| Compound | Symmetry | Case | Functional | Remark | Result |
|---|---|---|---|---|---|
| CoAg4Al3 | R3m | neutral Al-on-Ag antisite (site 1 of 4), 32-atom cell | r2SCAN | - | N(E) within ~0.4 eV of E<sub>F</sub> 0.375 states/eV per atom; spin polarisation of the electronic states near the Fermi level -18.13 %; maximum spin magnetic moment on a single atom 1.030 Bohr magnetons |
| MgHf<sub>2</sub>Ni<sub>4</sub>Al (10-10) surface | #164 | film thickness 10.7 Å | r2SCAN+rVV10 | - | N(E) within ~0.2 eV of E<sub>F</sub> 0.549 states/eV per atom |
| La<sub>2</sub>CuO<sub>4</sub> | #64 | Bi on the Cu site (BiCu), 1 of 4 replaced | r2SCAN+SOC | - | N(E) within ~0.4 eV of E<sub>F</sub> 0.147 states/eV per atom |
| Li4Sr3Ge2N6 | C2/m | neutral N vacancy (4-fold site), 45-atom cell | LDA | doubtful: the result may have an error that comes from the set-up or the analysis | maximum spin magnetic moment on a single atom 0.113 Bohr magnetons |
| Ti<sub>2</sub>Au<sub>2</sub>C (10-11) surface | #166 | film thickness 10.5 Å | r2SCAN+SOC | - | vacuum work function 3.80 eV |
| Pt<sub>2</sub>PdNi<sub>4</sub> (11-20) surface | #160 | film thickness 5.3 Å | r2SCAN+rVV10 | - | vacuum work function 4.79 eV |
| Mo<sub>3</sub>N<sub>2</sub> (10-11) surface | #167 | film thickness 8.3 Å | PET-OMAD-S (machine-learned potential) | - | surface energy σ 2.18 J m-2 |
| PtTe | #166 | I on the Te site (ITe), 1 of 26 replaced | rVV10 | - | N(E) within ~0.4 eV of E<sub>F</sub> 0.489 states/eV per atom |